Crystal	Symmetry	System	Functional	E_vac − E_F [eV]
tetragonal IrPt8Zn2Al (113) surface	P4/mmm, tetragonal	-	r²SCAN	5.17
orthorhombic ThWCoSi2 (311) surface	Cccm, orthorhombic	-	r²SCAN	4.03
orthorhombic NbV3C2 (110) surface	Imma, orthorhombic	-	r²SCAN	4.50
Pt3In3Ge4	Im-3m	(111) surface	r²SCAN	4.20